First-principles data

Formula & Space group & Case & Functional & Result \\
\hline
PtNi₂ & Cmcm & - & WC & density of electronic states g(E) within roughly 0.4 eV on either side of the Fermi level 1.450 states/eV per atom; DOS spin polarization near E_F -43.89 %; maximum local spin moment 0.705 μB \\
Ta₄WTiC₆ & P3m1 & - & GGA-PBEsol & density of electronic states g(E) within roughly 0.4 eV on either side of the Fermi level 0.317 states/eV per atom \\
RuIrCo & P3m1 & ε_[112̄0] = +2%, uniaxial & r²SCAN & density of electronic states g(E) within roughly 0.4 eV on either side of the Fermi level 1.050 states/eV per atom; maximum local spin moment 1.889 μB \\
LiFe₆Ga₄ & R3̄m & biaxially strained by -4.5% in the (0001) plane & WC & density of electronic states g(E) within roughly 0.4 eV on either side of the Fermi level 0.558 states/eV per atom; DOS spin polarization near E_F -22.81 %; maximum local spin moment 1.907 μB \\